Calculated properties

We ran HSE06 on r2SCAN geometries on a Ga atom (bonded to 3 O and 1 H; to 4 O without the defect; 1.85 Å from the defect) at an O vacancy holding two H (charge 0; as two H on metals; the missing O was bonded to 2 Ga and 1 Zn; nearest metals Ga at 1.7 Å, Ga at 1.9 Å, Zn at 3.4 Å, In at 3.9 Å and Ga at 4.1 Å) in reduced-density amorphous InGaZnO4 (ρ = 5.24 g cm⁻³) (remark: such values missed their lab check; a learned potential made the glass) and found that its ⁷¹Ga QCC (C_Q) is 35.2 MHz.
We ran LAK on r2SCAN geometries on a Ga atom (neighbours O at 1.84, 1.84 and 1.90 Å; H at 1.58 Å; nearest metal In at 3.00 Å; 1.58 Å from the defect) at an O vacancy holding one H (charge -1; as H on metal; the missing O was bonded to 2 In and 1 Ga; nearest metals In at 1.4 Å, In at 1.8 Å, Ga at 2.3 Å, Zn at 3.4 Å and Zn at 3.4 Å) in amorphous In-Ga-Zn oxide (In:Ga:Zn = 1:3:2) (remark: such values missed their lab check; a learned potential made the glass; metals trap two of the electrons, and in HSE06 such forms are almost never as stable as charge +1) and found that its ⁷¹Ga QCC (C_Q) is -16.1 MHz and its EFG asymmetry parameter η is 0.85.
When a Ga atom (with a share of the trapped electrons; neighbours O at 1.88, 1.91 and 2.11 Å; nearest metal Ga at 2.44 Å; 1.47 Å from the defect) at an O vacancy (charge 0; the missing O was bonded to 3 Ga; nearest metals Ga at 1.5 Å, Ga at 1.8 Å, Ga at 2.1 Å, Ga at 3.2 Å and Ga at 3.5 Å) in amorphous In-Ga oxide (In:Ga = 1:5) is calculated with HSE06 on r2SCAN geometries (remark: such values missed their lab check; a learned potential made the glass; the sign means little, as η is near 1), the ⁷¹Ga QCC (C_Q) is -35.5 MHz and the EFG asymmetry parameter η is 0.93.
We ran HSE06 on r2SCAN geometries on a Ga atom (bonded to 5 O; to 4 O without the defect; 2.41 Å from the defect) at interstitial H (charge +1; as a hydroxyl; nearest metals Ga at 2.4 Å, Ga at 2.5 Å, Ga at 2.8 Å, Ga at 3.3 Å and Ga at 3.3 Å) in a-Ga2O3 (remark: such values missed their lab check; a learned potential made the glass; includes a lasting rearrangement of the glass; the sign means little, as η is near 1) and found that its ⁷¹Ga QCC (C_Q) is -20.8 MHz.
We ran HSE06 on r2SCAN geometries on a Ga atom (bonded to 5 O; 2.63 Å from the defect) at an O vacancy (charge +2; the missing O was bonded to 1 In and 2 Ga; nearest metals In at 2.1 Å, Ga at 2.3 Å, Ga at 2.5 Å, Ga at 2.6 Å and Ga at 3.5 Å) in amorphous In-Ga-Zn oxide (In:Ga:Zn = 2:3:1) (remark: such values missed their lab check; a learned potential made the glass; the sign means little, as η is near 1) and found that its ⁷¹Ga QCC (C_Q) is -6.2 MHz.
When a Ga atom (bonded to 4 O; 3.93 Å from the defect) at interstitial H (charge -1; as H on metal; nearest metals Zn at 1.7 Å, In at 2.0 Å, Ga at 2.7 Å, In at 3.2 Å and In at 3.3 Å) in amorphous In-Ga-Zn oxide (In:Ga:Zn = 2:1:1) is calculated with r2SCAN (remark: such values missed their lab check; a learned potential made the glass; usually not the lowest form at this charge), the ⁷¹Ga QCC (C_Q) is -19.5 MHz and the EFG asymmetry parameter η is 0.42.
When a Ga atom (bonded to 4 O; 3.44 Å from the defect) at interstitial H (charge +1; as a hydroxyl; nearest metals Ga at 2.3 Å, Ga at 2.4 Å, Ga at 2.5 Å, Ga at 2.5 Å and Ga at 3.1 Å) in amorphous Ga-Zn mixed oxide with a molar Ga-to-Zn ratio of 5:1 is calculated with HSE06 on r2SCAN geometries (remark: such values missed their lab check; a learned potential made the glass), the ⁷¹Ga QCC (C_Q) is -15.7 MHz.
When a Ga atom (bonded to 4 O; to 5 O without the defect; 3.85 Å from the defect) at an O vacancy (charge +2; the missing O was bonded to 1 In, 2 Ga and 1 Zn; nearest metals Ga at 2.4 Å, Zn at 2.5 Å, In at 2.5 Å, Ga at 2.8 Å and Ga at 3.6 Å) in a-In–Ga–Zn–O with cation ratio In:Ga:Zn = 1:2:1 is calculated with r2SCAN (remark: such values missed their lab check; a learned potential made the glass), the ⁷¹Ga QCC (C_Q) is -15.4 MHz and the EFG asymmetry parameter η is 0.43.
We ran LAK on r2SCAN geometries on a Ga atom (bonded to 4 O; 3.24 Å from the defect) at an O vacancy (charge +2; the missing O was bonded to 2 In and 2 Zn; nearest metals Zn at 2.3 Å, In at 2.4 Å, Zn at 2.5 Å, In at 2.6 Å and Zn at 3.0 Å) in a-In–Ga–Zn–O with cation ratio In:Ga:Zn = 5:1:6 (remark: such values missed their lab check; a learned potential made the glass) and found that its ⁷¹Ga QCC (C_Q) is 21.4 MHz.
We ran r2SCAN on a Ga atom (bonded to 4 O at 1.80 to 1.88 Å) in a-In–Ga–Zn–O with cation ratio In:Ga:Zn = 3:1:2 (defect-free, quenched sample 3) (remark: such values missed their lab check; a learned potential made the glass) and found that its ⁷¹Ga QCC (C_Q) is 10.6 MHz and its EFG asymmetry parameter η is 0.86.
When a Ga atom (bonded to 4 O; 3.62 Å from the defect) at an O vacancy holding two H (charge +2; as one H on metal and a hydroxyl; the missing O was bonded to 3 Ga; nearest metals Ga at 1.6 Å, Ga at 2.0 Å, Ga at 2.3 Å, Zn at 3.1 Å and Ga at 3.2 Å) in amorphous Ga-Zn mixed oxide with a molar Ga-to-Zn ratio of 2:1 is calculated with HSE06 on r2SCAN geometries (remark: such values missed their lab check; a learned potential made the glass), the ⁷¹Ga QCC (C_Q) is -10.9 MHz.
We ran r2SCAN on a Ga atom (bonded to 4 O at 1.83 to 1.86 Å) in a-In–Ga–Zn–O with cation ratio In:Ga:Zn = 2:1:2 (defect-free, quenched sample 2) (remark: such values missed their lab check; a learned potential made the glass; the sign means little, as η is near 1) and found that its ⁷¹Ga QCC (C_Q) is 10.0 MHz and its EFG asymmetry parameter η is 0.96.
When a Ga atom (bonded to 4 O at 1.80 to 1.91 Å) (the lower in coupling of 2 such) in amorphous In-Ga oxide (In:Ga = 1:1) (defect-free, quenched sample 1) is calculated with r2SCAN (remark: such values missed their lab check; a learned potential made the glass), the ⁷¹Ga QCC (C_Q) is -19.2 MHz and the EFG asymmetry parameter η is 0.81.
We ran r2SCAN on a Ga atom (bonded to 5 O; 3.87 Å from the defect) at interstitial H (charge +1; as a hydroxyl; nearest metals Ga at 2.3 Å, Ga at 2.5 Å, Zn at 2.6 Å, In at 2.7 Å and Zn at 3.2 Å) in a-In–Ga–Zn–O with cation ratio In:Ga:Zn = 2:2:1 (remark: such values missed their lab check; a learned potential made the glass) and found that its ⁷¹Ga QCC (C_Q) is -20.3 MHz and its EFG asymmetry parameter η is 0.53.